## Cl on O's site in amorphous In-Ga oxide (In:Ga = 1:5), at an O site originally bonded to Ga at 1.87 Å, Ga at 1.91 Å, Ga at 1.92 Å
DD-PBE0 results
remark: a learned potential made the glass; not checked against measurements; one site in one model; includes a lasting rearrangement of the glass
Fermi level, counted upwards from the conduction band minimum, at which the ion takes two electrons and parts into a neutral O vacancy and a distant ion (charge +1): -0.21 eV

## amorphous 2:1:3 indium-gallium-zinc oxide, O atom (bonded to 2 In and 2 Zn at 2.00 to 2.26 Å), non-defective cell, melt-quench realization 4
LAK on r2SCAN geometries results
remark: such values missed their lab check; a learned potential made the glass
quadrupole coupling C_Q of ¹⁷O: 2.21 MHz